Calculated properties

Calculations on Sc2O [I41/amd] with DFT (PBEsol) yield a magnetic moment of 0.00 μ_B/atom.
With DFT (r2SCAN), we obtain for CuS2 (copper disulfide) [Pnnm] a formation enthalpy of -0.19 eV/atom.
Calculations on MgSnO3 (magnesium metastannate) [R3c] with DFT (r2SCAN) yield an optical dielectric constant calculated with r2SCAN of 3.74.
With rev-vdW-DF2, we obtain for TaSe5 [Cmcm] a formation enthalpy of -0.39 eV/atom.
Calculations on BeZnSi2As4 [I-4] with Boltzmann equation in r²SCAN yield a coherence fraction κC/(κP + κC) at 300 K from r2SCAN BTE calculations of 0.15 %, a κL anisotropy (max/min) at 300 K from the r²SCAN phonon BTE of 1.11, a lattice thermal conductivity along the least conductive direction at 300 K (BTE, r2SCAN) of 36.43 W/(m·K), an average phonon broadening relative to mode frequency at 300 K from the BTE with the r2SCAN functional of 0.41 % and a mean phonon thermal conductivity at 300 K calculated with the r2SCAN functional of 39.1 W/(m·K).
With r²SCAN+rVV10, we obtain for an Y4TeS2(10-14) slab [R-3m] a surface energy per unit area of 1.01 J/m².
Calculations on KEuMo2O8 (potassium europium double molybdate) [P-1] with DFT (r2SCAN) (remark: the magnetic order is undecided) yield a maximum local magnetic moment of 5.97 μB, a saturation magnetization of 0.40 T and an energy advantage of parallel spin alignment over the best alternative arrangement of -2 meV per magnetic atom.
With the Boltzmann equation for a metal (r²SCAN, scaled by Ziman's formula, with PBEsol's spin-orbit correction), we obtain for Rh3Sn2 [P-3m1] an electrical resistivity due to phonon scattering at 77 K in the Ziman approximation, using r2SCAN with any correction for spin-orbit interaction of 1.39 μΩ-cm.
With hybrid DFT (HSE06), we obtain for TbSF [P4/nmm] (remark: 4f levels left out) a computed band gap Eg of 2.17 eV.
With HSE06, of the electrons alone, at long wavelengths, we obtain for RbIn3S5 [P2/m] a birefringence Δn of 0.125 and a refraction index of 2.313.
Calculations on La2GaN3 [C2/c] with DFT (r2SCAN) yield a maximum directional lattice thermal conductivity at 300 K from the Boltzmann transport equation with r2SCAN of 2.81 W/(m·K).
With DFT (r2SCAN), we obtain for a Cu2MnAl Heusler alloy(331) slab [Fm-3m] a surface energy per unit area of 1.73 J/m².
Calculations on Y3NiGe2 [Pnma] with r²SCAN+rVV10, with independent particles yield a film k at 193 nm of 2.15 and a n_film(193 nm) of 1.64.
With DFT (r2SCAN), we obtain for ThNiAg [Cmcm] a mass density of 10.83 g/cm³, an energy relative to the most stable decomposition products of -26 meV/atom, an energy of cohesion of 4.82 eV/atom and a DOS at the Fermi level of 0.58 per eV per atom.
Calculations on Cu2HgSiTe2Se2 [Fmm2] with r²SCANh yield a formation enthalpy of -0.29 eV/atom.
Calculations on leucophanite (NaCaBeSi2O6F) with hybrid DFT (HSE06) yield a computed band gap Eg of 7.30 eV.
With DFT (r2SCAN), we obtain for YRhIn5 [P4/mmm] a formation enthalpy of -0.54 eV/atom.
Calculations on Zn2TeS [I-42d] (temperature: 600, bands: hse06, carriers: electrons, doping: 19) with r²SCAN's bands fitted to HSE06's (with spin-orbit coupling) yield a HSE06+SOC band gap of the bands used of 2.46 eV.
With DFT (r2SCAN), we obtain for the (10-11) surface of YRh6P4 [P-6] a surface energy per unit area of 1.55 J/m².
With a photodiode's simulation (drift-diffusion, with HSE06's gap and AMSET on r²SCAN's bands), we obtain for AlSiCN [P3m1] a photodiode f_3dB of 18.79 GHz, a bandwidth-efficiency product (BEP) of 18.79 GHz, a photodiode saturation current density of 1245.15 A/cm² and a quantum efficiency at a wavelength of 193 nm of 100 %.
With DFT (r2SCAN), we obtain for Ba2NiRuO6 [P63/mmc] a maximum local magnetic moment of 1.37 μB, a saturation magnetization of 0.00 T, an abs((N_↑ − N_↓)/(N_↑ + N_↓)) at EF of 0.00 % and an energy advantage of parallel spin alignment over the best alternative arrangement of -13 meV per magnetic atom.
With DFT (r2SCAN), we obtain for SrRh2 [Fd-3m] a mass density of 8.56 g/cm³, an energy relative to the most stable decomposition products of -57 meV/atom, an energy of cohesion of 4.49 eV/atom and a DOS at the Fermi level of 0.77 per eV per atom. When it is measured, the density is 8.605 g/cm³ (Cu2Mg type (C15)).
Calculations on LaTc2Ge2 [C2/m] with anisotropic Eliashberg theory in r²SCAN yield an anisotropic Eliashberg Tc (r2SCAN) of 0.9 K.
Calculations on a Nb8Os(321) slab [I4/mmm] with DFT (r2SCAN) yield a surface energy per unit area of 2.64 J/m².